Task: estimate the r2SCAN result for Pb2LaF11 in Ibam.
Answer: Pb 6s orbital occupancy per atom 0.8, DOS-weighted average of E − E_VBM over occupied Pb 6s states -6.25 eV, Pb 6p orbital occupancy per atom 0.6, DOS-weighted average of E − E_VBM over occupied Pb 6p states -3.05 eV, La 5d orbital occupancy per atom 0.8 and DOS-weighted average of E − E_VBM over occupied La 5d states -2.14 eV

Q: What does r2SCAN give for Li4B2O5 in C2/c?
A: The calculated smallest direct gap is 5.74 eV.

Task: estimate the r2SCAN result for LiCe2O2S2 in C2/m.
Answer: S 3p orbital occupancy per atom 4.7 and band center ε_3p − EF of occupied S states -2.47 eV

Task: estimate the r2SCAN result for LaRh2Ir in R-3m.
Answer: Im ε_inter at ħω = 3 eV 18 and Im ε_inter at ħω = 5 eV 9.4

Task: estimate the r2SCAN result for Ca2LaInO in P4/mmm.
Answer: calcium electric field gradient (Vzz) -1.87 ×10²¹ V/m², calcium electric field gradient (EFG) asymmetry parameter 0.56, magnitude of the Ca quadrupole coupling constant 1.84 MHz, highest nuclear quadrupole resonance frequency of calcium 0.382 MHz, lanthanum electric field gradient (Vzz) -4.07 ×10²¹ V/m² and lanthanum electric field gradient (EFG) asymmetry parameter 0.00

Q: What does r2SCAN give for Ta4MoFe in P4/mmm?
A: The worst-axis ρ0λ is 38.4 ×10⁻¹⁶ Ω m².

Q: What does r2SCAN give for Pt9In2Al in P4/mmm?
A: The average atomic basin volume of platinum from Bader analysis is 17.5 Å3, the average atomic basin volume of indium from Bader analysis is 12.8 Å3 and the average atomic basin volume of aluminum from Bader analysis is 5.1 Å3.

Q: What does r2SCAN give for La10Sn4O3 in I4/mmm?
A: The mean atomic volume is 27.5 Å3/atom.

Task: estimate the r2SCAN result for MgPd6P in R-3.
Answer: DOS at the Fermi level 0.45 per eV per atom

Q: What does r²SCAN+rVV10 give for CsCuMnSe3 in P21/m?
A: The formation energy per atom is -0.81 eV per atom.

Q: What does r2SCAN give for Sc2Fe3Co in R-3m?
A: The volume-normalized absorption cross section of a small nanosphere in water (400–700 nm) is 15 μm²/μm³ and the volume-normalized absorption cross section of a small nanosphere in water (700–1350 nm) is 3.7 μm²/μm³.

Q: What does r2SCAN give for TaMo3Fe8 in P3m1?
A: The DOS at the Fermi level is 0.58 per eV per atom.

Task: estimate the r2SCAN result for Sr2AgFe2N3 in C2/c.
Answer: C11 117 GPa, C12 44.0 GPa, C13 67.6 GPa, C22 169 GPa, C23 50.2 GPa and C33 130 GPa

Q: What does r²SCAN+U give for MnCrVO4 in Imma?
A: The ρ is 4.81 g cm⁻³.

Q: What does r2SCAN give for Sr2Rh2O7 in Fd-3m?
A: The mean combined spin moment of each Rh atom and the polarization it induces is 2 Bohr magnetons.

Q: What does HSE06 give for RuZn in P4/nmm?
A: The calculated band gap is 0.00 eV.

Task: estimate the r²SCAN+rVV10 result for C16H17NO6 in P-1.
Answer: mean atomic volume 9.1 Å3/atom

Q: What does r2SCAN give for Sr3Pt7Cu2 in R-3m?
A: The L* value is 82, the a* is 0.00, the CIE b* is 6 and the CIELAB chroma C* is 6.

Q: What does r2SCAN give for Cs2RbLuF6 in Fm-3m?
A: The energy above the ground-state hull is 7 meV/atom, the atomization energy per atom is 4.73 eV per atom and the ρ is 4.84 g cm⁻³.

Q: What does r2SCAN give for Pt3In2Sn2 in C2/m?
A: The volume-normalized absorption cross section of a small nanosphere in water (400–700 nm) is 17 μm²/μm³ and the volume-normalized absorption cross section of a small nanosphere in water (700–1350 nm) is 5.3 μm²/μm³.

Q: What does r2SCAN give for TlUOsO6 in Imma?
A: The mean combined spin moment of each Os atom and the polarization it induces is 2.32 Bohr magnetons.

Task: estimate the r2SCAN result for Th2Al in I4/mcm.
Answer: avg. Bader charge (Th) 0.47 e and avg. Bader charge (Al) -0.94 e

Q: What does r2SCAN give for Bi2TiO5 in C2/c?
A: The Bi 6s orbital occupancy per atom is 1.8, the DOS-weighted average of E − E_VBM over occupied Bi 6s states is -8.03 eV, the Bi 6p orbital occupancy per atom is 1.3, the DOS-weighted average of E − E_VBM over occupied Bi 6p states is -3.74 eV, the Ti 3d orbital occupancy per atom is 2.1 and the DOS-weighted average of E − E_VBM over occupied Ti 3d states is -3.04 eV.

Q: What does r2SCAN give for RhZn2Ga in P21/m?
A: The B0 is 137 GPa.